DFT results

According to harmonic transition-state theory on rev-vdW-DF2, the reaction Ir(CH2CHCCH2)(Cp)* → Ir(Cp)* + CH2CHCCH2* on Ir(111) (remark: this method missed its lab check on barriers) has a log₁₀ of the forward rate constant kf (s⁻¹) at 200 °C of 11.6, a log₁₀ of the forward rate constant kf (s⁻¹) at 300 °C of 11.8, a log₁₀ of the forward rate constant kf (s⁻¹) at 400 °C of 12.0 and a 300 °C reverse rate constant per site at unit coverages, log10(k/s⁻¹) of 8.7.

According to r2SCAN, t-HfO2:Ca (P42/nmc) with 6.25% Ca on the cation sublattice and 3.12% charge-compensating V_O on the O sublattice (stress-free, one quasi-random Hf30Ca2O62 cell) (remark: the same calculation in r2SCAN+rVV10 missed its lab check; the tetragonal cell is distorted, and is tetragonal only on average) has an energy difference from the polar Pca2_1 phase, E − E(Pca2_1) of -7.0 meV per formula unit.

At the HSE06 ΔSCF on r²SCAN geometries level, an O atom (of a hydroxyl; neighbours Ga at 1.96 Å (which has 4 O), Zn at 2.03 Å (4 O), Zn at 2.32 Å (4 O); H at 0.974 Å; 0.97 Å from the defect) at an O vacancy holding two H (charge +2; as one H on metal and a hydroxyl; the missing O was bonded to 1 Ga and 3 Zn; nearest metals Zn at 1.8 Å, Zn at 1.9 Å, Zn at 2.7 Å, Ga at 3.1 Å and In at 3.4 Å) in a-InGaZnO4 (remark: a learned potential made the glass; without the cell's charged background, about 0.2 eV higher per unit of positive charge) shows a ΔBE(O 1s) relative to the O mean in the defect-free film of 2.01 eV.

According to optB88-vdW//rev-vdW-DF2, Al(CH3CH(CH2)CH3)F2 adsorbed on Al-terminated RuAl(100) (remark: the same calculation in rev-vdW-DF2 missed its lab check on binding energies) has a Gibbs adsorption energy within the harmonic approximation at 200 °C and 10 Pa of -1.27 eV, a Gibbs adsorption energy within the harmonic approximation at 300 °C and 10 Pa of -0.98 eV and a Gibbs adsorption energy within the harmonic approximation at 400 °C and 10 Pa of -0.69 eV.

According to r²SCAN+rVV10, the reaction 1/2 F2(g) → F(surface) on Ru(0001), with a quarter layer of O in hcp hollows (2×2), after adsorbing 11.9 F per nm² (1.01 nm² cell) (remark: this method missed its lab check; a rebuilt layer, which a real surface needn't reach) has a mean reaction energy between zero coverage and this coverage of -2.81 eV and a mean differential reaction energy over the coverage step from 7.9 per nm² to this coverage of -2.14 eV.

At the PBEsol + Boltzmann transport level, beta-MoB (space group Cmcm) (remark: the same calculation in r2SCAN missed its lab check) shows a λa at 295 K, electron mean free path from (ρλ)_a/ρph,a of 5.74 nm, a phonon-limited electron mean free path at 295 K along the b axis, calculated as ρλ divided by the phonon-limited resistivity of 6.40 nm, a phonon-limited electron mean free path at 295 K along the c axis, calculated as ρλ divided by the phonon-limited resistivity of 5.44 nm, an a-axis electron mean free path at 295 K (current-weighted average) of 6.19 nm, a current-weighted average electronic mean free path in the b direction at 295 K of 7.12 nm and a current-weighted average electronic mean free path in the c direction at 295 K of 6.46 nm.

At the PBE0-D3(BJ) level, the gas-phase reaction TaO(OiPr)3 → TaO(OH)(OiPr)2 + propene (remark: not checked against measurements) shows a ΔH(298 K) of reaction of 80.4 kJ mol⁻¹ and a reaction entropy at 298 K and 1 bar of 193 J/(mol K).

According to HSE06, Nb on W's site in free-standing monolayer WSSe (Janus 2H) has a lowest-energy charge state for a mid-gap Fermi level of -1 e, a most positive thermodynamically stable charge of 0.00 e and a most negative stable charge state of -1 e.